1. Sr3Mn2NiO9 (P-3m1): PBEsol (remark: doubtful: the cell and its end members may not have kept one structure) E_mix (ref. SrNiO3 and SrMnO3, both Pm-3m) -13.12 meV per atom